Simulation summary

Formula	Case	Theory	Remark	Result
Ge:Cd (Fd-3m, [Cd] = 6.8×10²⁰ cm⁻³, 1.56% of Ge sites)	neutral dopants in a periodic supercell, undoped r2SCAN lattice parameters, without SOC, CBM taken at L	LAK on r2SCAN geometries	not checked against measurements; the band is ill-defined at some k-points; the mass is rough, as the band is strongly mixed	folding-corrected band slope dE/dk at the Fermi surface relative to the undoped band's 0.92
bare Al(111) surface	ordered monolayer of the phosphonic acid C11H25O3P (R-PO(OH)2 → RPO3H* + ½ H2, R = undecyl), surface density 3.63 molecules per nm², 1 in each cell	rev-vdW-DF2	not checked against measurements	work function of the bare surface 4.30 eV
cassiterite (tin dioxide)	Hg-on-Sn substitution (Hg_Sn), charge +1, spin 1/2, about C2h symmetry, nucleus: Sn with 6 O at 2.03 to 2.07 Å, 2.04 Å from the atom with the most spin, mean of 2 alike	hybrid DFT (HSE06)	the isotropic part lacks core polarization	¹¹⁹Sn isotropic hyperfine parameter 147 MHz; axial component b of the tin-119 hyperfine tensor (A∥ = A_iso + 2b) -2.45 MHz
a-GaZnO (Ga:Zn = 1:1)	Zn atom (bonded to 4 O; 3.98 Å from the defect) at interstitial H (charge -1; as H on metal; nearest metals Zn at 1.6 Å, Zn at 1.7 Å, Ga at 2.8 Å, Ga at 3.3 Å and Zn at 3.4 Å)	DFT (r2SCAN)	such values missed their lab check; a learned potential made the glass; usually not the lowest form at this charge; includes a lasting rearrangement of the glass	zinc-67 quadrupolar coupling C_Q 14.7 MHz; η (EFG) 0.31
Mg-doped BAs (F-43m, 6.25% of B sites substituted, 2.3×10²¹ cm⁻³)	periodic dopants in the neutral charge state, lattice vectors of the r2SCAN-relaxed undoped host, spin-orbit effects omitted	DFT (r2SCAN)	not checked against measurements	impurity potential seen by holes 0.52 eV from E_V at a crystal momentum transfer of 0.93 Å⁻¹ (rms matrix element × V_cell) 140 eV Å³
amorphous SiO2 with a surface OH density of 4.1 nm⁻²	band of the antisymmetric deformation of CH3 bonded to Si (4 modes per cell) at the reacting site after the step O-H* + SiMe3(NC4H8) → O-SiMe2(NC4H8)* + CH4, cell area 1.5 nm²	r2SCAN+rVV10	such values missed their lab check in r2SCAN+rVV10; one small patch, and a learned potential made the glass; the product may have lower forms	harmonic freq. (intensity-weighted avg.) 1444 1/cm; harmonic frequency with H replaced by D 1041 1/cm
reactant complex of the gas-phase ligand exchange Cu(acac)2 + SiH2I2 → Cu(acac)I + SiH2IOC(CH3)(CHC(CH3)(O))	doublet; acac: acetylacetonate	ωB97X-D3(BJ)	-	length of the Cu–O bond that is cleaved in the reaction 1.93 Å; Mayer bond order of the Cu–O bond broken in the reaction 1.11; length of the Si–I bond that is cleaved in the reaction 2.42 Å; Mayer bond order of the Si–I bond broken in the reaction 1.12; r(Cu–I) for the bond made in the reaction 3.07 Å; Mayer bond order of the Cu–I bond formed in the reaction 0.13
the aqueous oxidation of the Si-H bond of SiH(SiH3)2-H (a cluster model of silicon) by H2O2	1 further explicit water, etchant at 1 mol/L, multistep oxidation	ωB97M-V/SMD//B3LYP-D4	this method missed its lab check	Gibbs free energy barrier at 25 °C (largest rise from the reactants or any preceding minimum) 154.7 kJ mol⁻¹; log10 of the Eyring rate constant per bond (s⁻¹) at 25 °C and 1 M etchant -14.3; dilute-limit log k at 25 °C (k = second-order Eyring rate constant per bond in M⁻¹ s⁻¹) -14.3
aqueous [V(NO3)(H2O)5]²⁺	capped trigonal prismatic, triplet, ligand bound by 2 O; ligand, in any protonation state: nitrate	B3LYP-D4/C-PCM with 12 explicit outer waters	-	mean vanadium–ligand oxygen bond length 2.180 Å; average V–O distance to the coordinated water molecules 2.075 Å; H-bond count with outer waters (solute as donor) 10; number of hydrogen bonds accepted from outer-sphere water molecules 3
fluorinated m-HfO2(-111) with 18.3 F/nm²	reaction Hf* + F* + CH3COOH(g) → Hf(CH3COO)* + HF(g) at a top Hf atom (originally bonded to 6 F; already out on the surface, 6.3 Å from its lattice site), reconstructed surface, 1.31 nm² cell	RPBE//r2SCAN+rVV10	not checked against measurements; the surface has many rebuilt forms, and lower ones may exist; the surface is metastable, as it has a lower form	reaction energy of the ligand uptake step 0.61 eV
gaseous Nb(SiMe3)F3	name: trifluoro(trimethylsilyl)niobium	ωB97M-V//ωB97X-D3(BJ)	not checked against measurements; a ground state's spin is unsure	IE_ad (rearranged cation structure) 6.90 eV
hydroxylated wurtzite ZnO(0001) surface with 5.6 OH per nm² in bridge sites	Cl atom (in Cl2HSi; bonded to Si; Cl-Si 2.11 Å) of reacted SiHCl3 (split into Cl2HSi (on O) and Cl (on Zn)), surface coverage 0.92 nm⁻²	r2SCAN ΔSCF on r2SCAN+rVV10 geometries	not checked against measurements; the slab has an unscreened polarization field; other products may be lower	Cl 2p3/2 core-level shift (CLS) from the line of Cl bound to Si in gas-phase SiHCl3 -3.25 eV; Cl 2p3/2 CLS in the initial-state approximation, relative to Cl bonded to Si in isolated SiHCl3 molecules -1.76 eV; Cl 2p3/2 BE shift due to final-state effects, referenced to Cl bound to Si in SiHCl3 vapor -1.49 eV
gaseous InMe(Me-amd)	name: (N,N'-dimethylacetamidinato)(methyl)indium	binary-encounter-Bethe (BEB) theory on G0W0 levels//ωB97X-D3(BJ)	not checked against measurements	total ionisation cross section σ_ion for 50 eV electrons 23.0 Å²; total ionisation cross section σ_ion for 70 eV electrons 24.2 Å²; total ionisation cross section σ_ion for 100 eV electrons 23.6 Å²; total ionisation cross section σ_ion for 200 eV electrons 18.8 Å²; total ionisation cross section σ_ion for 500 eV electrons 11.2 Å²; total ionisation cross section σ_ion for 1000 eV electrons 6.82 Å²
beta-gallium oxide	Li-on-Ga substitution neighboring a Li-on-Ga substitution (Li_Ga–Li_Ga), charge -1, spin 1/2, on the Ga site with 4 O at a mean 1.84 Å and the Ga site with 4 O at a mean 1.84 Å, about C2 symmetry, nucleus: Li with 4 O at 1.87 to 2.10 Å, part of the defect, 1.91 Å from the atom with the most spin, mean of 2 alike	hybrid DFT (HSE06)	-	smallest-magnitude principal value of the ⁷Li hyperfine tensor 1.71 MHz; ⁷Li A-tensor eigenvalue with the second-largest absolute value -3.70 MHz; A(⁷Li) principal value (largest in magnitude) -4.75 MHz
freestanding β-phase ZrNCl monolayer with one N atom replaced by P	-	r2SCAN+rVV10+SOC	such values missed their lab check	charge-state transition level (+2/0) referenced to the VBM 0.86 eV; charge-state transition level (+2/0) under the CBM 1.33 eV; ε(+2/0) − E_vac -6.08 eV
monoclinic hafnium oxide	Sc-on-Hf substitution neighboring a S-on-O substitution (Sc_Hf–S_O), charge 0, spin 1/2, on the O site with 3 Hf at a mean 2.08 Å, about C1 symmetry, nucleus: O with 4 Hf at 2.15 to 2.26 Å, 2.84 Å from the atom with the most spin	r2SCAN on HSE06 geometries	this charge is never the stable one	quadrupolar coupling constant χ of oxygen-17 -0.57 MHz; Voronoi spin population of the atom 0.049 electrons